ωB97M-V//r2SCAN+rVV10 run on β-Si3N4(0001) with 6.0 NH2 and 6.0 NH per nm², reaction N-Zr(C5H5)(NMe2)2* + NH3 → N-Zr(C5H5)(NH2)(NMe2)* + HNMe2 (co-reactant's ligand exchange; following N-H* + ZrCp(NMe2)3 → N-Zr(C5H5)(NMe2)2* + HNMe2; the grafted Zr is bonded to one NH of the surface), 1.50 nm² cell (remark: r2SCAN+rVV10 missed its lab check on barriers) finished: activation barrier relative to the adsorbed state = 0.85 eV, TS energy vs. separated reactants = 0.46 eV, reverse barrier from the adsorbed products = 0.48 eV, Ea,overall incl. desorption (largest energy increase from any state to a later one) = 0.85 eV
HSE06-D3(BJ)//r2SCAN+rVV10 with a CCSD(T) cluster correction run on Si(111), with one H on each top Si atom, etch step (*Si)GeHCl2 + H2O(g) → *SiH + GeHCl2(OH)(g) (H2O breaking the last Ge-Si back bond), 1.15 nm² cell (remark: r2SCAN+rVV10 missed its lab check on barriers) finished: activation barrier relative to the adsorbed reactants = 2.30 eV, ETS (relative to separated reactants) = 2.09 eV, reverse barrier from the adsorbed products = 1.99 eV
r2SCAN+rVV10 run on hydroxylated α-cristobalite SiO2(101) with 4.9 single silanols per nm², reaction O-H* + GaMe3 → O-GaMe2* + CH4 (first ligand exchange), 1.63 nm² cell (remark: this method missed its lab check on barriers) finished: activation barrier relative to the adsorbed state = 0.72 eV, TS energy vs. separated reactants = -0.09 eV, reverse barrier from the adsorbed products = 1.58 eV, Ea,overall incl. desorption (largest energy increase from any state to a later one) = 0.72 eV
rev-vdW-DF2//r2SCAN+rVV10 run on clean Si-terminated Ge(001)-(2×1), reaction SiH2Cl2(g) → SiH2Cl* + Cl* (dissociative adsorption; the two halves go to the two atoms of one dimer) at whichever two nearby dimer atoms give the lowest path (bare Si and bare Si), 2.56 nm² cell (remark: r2SCAN+rVV10 missed its lab check on barriers) finished: activation barrier relative to the adsorbed state = 0.07 eV, TS energy vs. separated reactants = -0.28 eV, reverse barrier = 1.78 eV, effective energy barrier (largest climb from any state to any later state on the path) = 0.07 eV
RPBE//r2SCAN+rVV10 run on Ge(110), with one H on each top Ge atom, etch step (*Ge)(*GeH)2GeH + H2O(g) + H2O(g) → (*GeH)2GeH(OH) + *GeH + H2O(g) (H2O breaking the Ge-Ge back bond, with a second H2O as the proton's relay), 1.36 nm² cell (remark: r2SCAN+rVV10 missed its lab check on barriers) finished: activation barrier relative to the adsorbed reactants = 1.99 eV, ETS (relative to separated reactants) = 1.90 eV, reverse barrier from the adsorbed products = 0.74 eV
HSE06-D3(BJ)//r2SCAN+rVV10 run on amorphous HfO2 with 6.7 OH/nm², reaction O-H* + Hf(NEtMe)4 → O-Hf(NEtMe)3* + HNEtMe (Hf(NEtMe)4 = tetrakis(ethylmethylamido)hafnium) at a full inhibitor layer of acetylacetone (enol) (bound by Hacac + OH* → C5H7O2* + H2O; 3.3 per nm²), 1.19 nm² cell (remark: not checked against measurements; a surface atom is drawn up, over an unknown barrier; an unconfirmed saddle; crowded by its periodic images; one patch of a glass that a learned potential made) finished: activation energy from the adsorbed state = 2.14 eV